First-principles data

According to HSE06 on r2SCAN geometries, an O atom (bonded to 2 In and 1 Ga; 3.88 Å from the defect) at interstitial H (charge -1; as a hydroxyl; nearest metals In at 2.6 Å, Zn at 2.8 Å, In at 2.8 Å, In at 2.9 Å and In at 3.0 Å) in amorphous In-Ga-Zn oxide (In:Ga:Zn = 3:1:1) (remark: such values missed their lab check; a learned potential made the glass; it may ionize in a larger cell; metals trap two of the electrons, and in HSE06 such forms are almost never as stable as charge +1; includes a lasting rearrangement of the glass) has a ¹⁷O quadrupole coupling C_Q (eQV_zz/h) of 5.42 MHz.
At the DFT (LDA) level, AP-InS/ZrSe2 with GaSe-type InS above ZrSe2, AbC AccA stacking (stacking sequence read from the bottom up, capital letters denote anions, lattice-matched by strain) (remark: not checked against measurements) shows a d_int (distance between the layers' facing atomic planes) of 2.855 Å, a ΔV (top vacuum − bottom vacuum) of -14.8 mV, a rigid-layer shear (C) mode frequency of 16.0 cm-1 and a layer-breathing mode (LBM) frequency for rigid layers of 32.8 cm-1.
According to r2SCAN + one-dimensional multiphonon theory with HSE06 coupling, Te on O's site in α-Al2O3 (space group R-3c) (net spin 0 μB at charge +2 and 1 μB at charge +1) (remark: other routes probably dominate; such values missed their lab check badly, and real capture can be far faster) has a direct multiphonon electron capture cross-section at 300 K, charge state +2 of 8.3e-23 cm².
At the LAK on r2SCAN geometries level, an O atom (bonded to 1 In and 2 Zn; 3.57 Å from the defect) at an O vacancy (charge +2; the missing O was bonded to 3 In and 1 Zn; nearest metals Zn at 2.1 Å, In at 2.4 Å, In at 2.5 Å, In at 2.6 Å and In at 3.1 Å) in amorphous In-Zn oxide (In:Zn = 5:1) (remark: such values missed their lab check; a learned potential made the glass) shows a ¹⁷O quadrupole coupling C_Q (eQV_zz/h) of -3.14 MHz.
According to r2SCAN ΔSCF on r2SCAN+rVV10 geometries, a Cl atom (bonded to Si) of intact adsorbed SiMeCl3 on pristine Rh(111) (at a coverage of 1.01/nm²) (remark: not checked against measurements; at best metastable, as a reacted form is lower) has an initial-state part of the Cl 2p3/2 shift (relative to Cl bonded to Si in gaseous SiMeCl3, after adding the adsorbate-free surface's work function) of 1.12 eV.
According to DFT (r2SCAN), Si-terminated CoSi2(111)/Si-terminated 3C-SiC(111) coincidence interface with Al on the Co site (area per solute 1.10 nm², supercell with 9:13 surface cells, rotation angle 13.9°, in-plane strains in SiC of 1.5% and 1.5%) (remark: this method missed its lab check; an idealized interface, with no sites tried inside the SiC) has a Rice-Wang ΔW_sep per solute, solute retained on the cleaved CoSi2 surface (< 0 embrittling) of -1.11 eV and a ΔW_sep (solute on the CoSi2 fracture surface) of -0.16 J m⁻².
According to transition-state theory on r2SCAN+rVV10, Co/W(2 ML)/Ta(110) (single adatom, pseudomorphic film) (remark: not checked against measurements; the added element's arrangement is assumed) has a hopping rate per path in the easiest direction at 25 °C of 190 s⁻¹, a hopping rate per path in the easiest direction at 100 °C of 20000 s⁻¹, a hopping rate per path in the easiest direction at 250 °C of 3.9e+06 s⁻¹ and a hopping rate per path in the easiest direction at 400 °C of 7.3e+07 s⁻¹.
At the HSE06 ΔSCF on r2SCAN geometries level, an In atom (with a share of the trapped electrons; neighbours O at 2.13, 2.14, 2.37 and 2.54 Å; nearest metal In at 2.88 Å; 3.0 Å from the defect) at interstitial H (charge -1; as a hydroxyl; nearest metals Zn at 2.4 Å, Zn at 2.6 Å, Ga at 2.7 Å, In at 2.7 Å and In at 3.0 Å) in amorphous In-Ga-Zn oxide (In:Ga:Zn = 3:2:1) (remark: not checked against measurements; a learned potential made the glass; metals trap two of the electrons, and in HSE06 such forms are almost never as stable as charge +1; includes a lasting rearrangement of the glass; without the cell's charged background, about 0.2 eV higher per unit of positive charge) shows a XPS chemical shift ΔEb of the In 3d level relative to its mean in the defect-free film of 0.10 eV.
According to HSE06 + one-dimensional multiphonon theory, Se(Si)–Au(Si) in diamond cubic silicon (M_tot = 1 μ_B at q = 0, M_tot = 0 μ_B at q = -1) (remark: from an extrapolated curve; such values missed their lab check badly, and real capture can be far faster) has a direct multiphonon electron capture cross-section at 300 K, charge state 0 of 3.3e-15 cm², a direct multiphonon electron capture cross-section at 150 K, charge state 0 of 5.8e-15 cm², a direct multiphonon electron capture cross-section at 450 K, charge state 0 of 2.3e-15 cm², a nonradiative electron capture coefficient at 300 K, direct multiphonon emission, for a center initially in charge state 0 of 6.9e-08 cm³/s and an activation energy of the electron capture cross-section near 300 K, charge state 0 of -0.02 eV.
At the r2SCAN+rVV10 level, monoclinic (P21/c) ZrO2 with Sc on 12.5% of the cation sites and compensating vacancies on 3.12% of the O sites (clamped to the polar phase's (001) plane at 0% biaxial strain, in its own lowest orientation, one quasi-random Zr28Sc4O62 cell) (remark: not checked against measurements) shows a pseudocubic lattice parameter, shortest axis of 5.064 Å, a middle pseudocubic lattice parameter of 5.232 Å and a longest pseudocubic axis of 5.299 Å.
At the rev-vdW-DF2 on r2SCAN+rVV10 geometries level, the reaction In-O + H2 → In-H + H-O of one molecule with one In-O bond in amorphous-phase In2O3 (site: one bond selected for low TS energy, length: 2.13 Å, attacked In neighbours: 5 O, leaving O neighbours: 4 In, angles to the bond at O: 102°, 112°, 141°) (remark: barely checked against measurements; a learned potential made the glass; other bonds change too; probably about 0.2 eV too low, to judge by coupled cluster on molecules; the search is unsure in glasses with a metal; reducing the cations instead may be far more favourable; includes a lasting rearrangement of the glass) shows a transition state energy ETS (referenced to the free gas and pristine glass) of 1.02 eV.
According to hybrid DFT (HSE06), interstitial O near the a-HfO2/a-In3GaZn2O8 interface (site 1.4 Å deep on the a-HfO2 side of interface 2, coordination 2 Hf + 1 O for q = 0, 2 Hf + 1 Zn for q = -2) (remark: one site in one model; one charge is only metastable; the defect moves or rebonds away from this site; not converged with the cell's size; this method missed its lab check) has an ε(0/-1) − E_VBM, a-In3GaZn2O8 of 2.72 eV, a (0/-1) charge transition level below the CBM of amorphous In3GaZn2O8 of -0.46 eV, an ε(0/-1) − E_VBM, a-HfO2 of 2.67 eV and a (0/-1) charge transition level below the CBM of amorphous HfO2 of 2.89 eV.
According to RPBE//rev-vdW-DF2, the reaction Co(CO)4* → Co(CO)3* + CO* on Co/Si-terminated CoSi(100) precovered with 5.1 CH3 per nm² (1.17 nm² cell) (remark: a pose with a barely broken bond is lower; an adsorbed state may be short-lived; it may split as it lands; the barrier may be too low, as DFT didn't follow the whole path; no saddle was found on the path) has an E_max(proposed path) − E(adsorbed reactant) of 0.18 eV.
At the r2SCAN+rVV10 level, BaTiO3 (perovskite, 8 f.u.) with Ca-for-Ti substitution (×1) and O vacancy (×1) (lowest in energy of the arrangements tried, cell shape and volume relaxed, space group P1) (remark: not checked against measurements; functionals give different space groups) shows a CBM O fraction of 0.09.
According to harmonic transition-state theory on optB88-vdW//rev-vdW-DF2, the reaction Hf(N(CH3)2)3(NH3)(Cp)* → Hf(N(CH3)2)2(NH3)(Cp)* + N(CH3)2* on Hf/N-terminated HfN(100) (remark: the same calculation in rev-vdW-DF2 missed its lab check on barriers) has a log₁₀ of the forward rate constant kf (s⁻¹) at 200 °C of 6.8, a log₁₀ of the forward rate constant kf (s⁻¹) at 300 °C of 7.9, a log₁₀ of the forward rate constant kf (s⁻¹) at 400 °C of 8.7 and a log10 of the reverse reaction rate per site in s⁻¹ at unit coverages and 300 °C of 1.0.
According to harmonic transition-state theory on r2SCAN+rVV10//rev-vdW-DF2, the bond scission step C2H2* → CHC* + H* on the Al/Ir-terminated (110) facet of IrAl decorated with Al adatoms at 15.6 nm⁻² (slab area 1.02 × 10⁻¹⁴ cm² per cell) (remark: the same calculation in rev-vdW-DF2 missed its lab check on clean surfaces' barriers) has a log₁₀ of the forward rate constant kf (s⁻¹) at 200 °C of -4.6, a log₁₀ of the forward rate constant kf (s⁻¹) at 300 °C of -1.5, a log₁₀ of the forward rate constant kf (s⁻¹) at 400 °C of 0.7, a log10 of the reverse reaction rate per site in s⁻¹ at unit coverages and 300 °C of 5.1 and a log10 of the reactive sticking coefficient at 300 °C of 0.0.